Computed values

MgF2 (Pbcn), Ag substituting for Mg, 1 in 8 | optPBE-vdW | total spin magnetic moment of the cell: 0.999 μB | maximum local spin moment: 0.603 μB
Ba4NiSbO8 (P2/m), Lu substituting for Ba (site 2 of 2), 1 in 8 | TASK | total spin magnetic moment of the cell: 3.001 μB | maximum local spin moment: 1.379 μB
Li2MoOF5 (Cm), neutral Cu interstitial, 27-atom cell | BLYP (remark: doubtful: the moment doesn't fit the electron count, so bands are partly filled on this k-mesh) | total spin magnetic moment of the cell: 3.76 μB | maximum local spin moment: 1.449 μB
Al2NP (No. 8), Ge_P center (site 1 of 2), 1 in 8 | DFT (r2SCAN) (remark: doubtful) | total spin magnetic moment of the cell: 0.333 μB | maximum local spin moment: 0.070 μB
rutile SnO2 (P42/mnm), Cu substituting for Sn, 1 in 8 | r2SCAN+rVV10 (remark: doubtful: the moment doesn't fit the electron count, so bands are partly filled on this k-mesh) | total spin magnetic moment of the cell: 0.509 μB | maximum local spin moment: 0.242 μB
Co2FeAl (Fm-3m), Ge substituting for Al, 1 in 8 | HSEsol | total spin magnetic moment of the cell: 41.01 μB | maximum local spin moment: 3.178 μB
Ba2BO3Br (No. 164), Ge_B center, 1 in 6 | DFT (PBEsol) | total spin magnetic moment of the cell: 1 μB | maximum local spin moment: 0.088 μB
L12 Pd3Fe, Pb_Pd center, 1 in 24 | DFT (PBEsol) (remark: doubtful) | total spin magnetic moment of the cell: 33 μB
Sc2V2O7 (C2/m), S substituting for O (2-fold site), 14.3% S | PBEsol+U | total spin magnetic moment of the cell: 2 μB | maximum local spin moment: 1.106 μB
hexagonal CsAlF4 (P-62m), Sn substituting for Al, 1 in 6 | rMS-RPBEl | total spin magnetic moment of the cell: 0.999 μB | maximum local spin moment: 0.515 μB
Al4AgNi2Co (No. 123), neutral V_Ag center, 32-atom cell | DFT (r2SCAN) (remark: doubtful) | total spin magnetic moment of the cell: 5.417 μB
Na4NpO5 (I4/m), P substituting for O (6-fold site), 1 in 20 | DFT (r2SCAN) | total spin magnetic moment of the cell: 5.001 μB | maximum local spin moment: 1.262 μB
GaSnF5 (No. 15), Bi_Sn center, 25% Bi | DFT (PBEsol) | total spin magnetic moment of the cell: 1 μB | maximum local spin moment: 0.174 μB
ordered InP0.5As0.5 (No. 156), neutral V_P center (site 3 of 4), 48-atom cell | hybrid DFT (HSE06) (remark: doubtful) | total spin magnetic moment of the cell: 1 μB
NaBaIrH6 (F-43m), Mn substituting for Ir, 1 in 4 | DFT (r2SCAN) | total spin magnetic moment of the cell: 2 μB | maximum local spin moment: 2.168 μB
SnBr2 (tin dibromide) (No. 62), neutral V_Br center (2-fold site), 24-atom cell | rev-vdW-DF2 | total spin magnetic moment of the cell: 0.999 μB | maximum local spin moment: 0.164 μB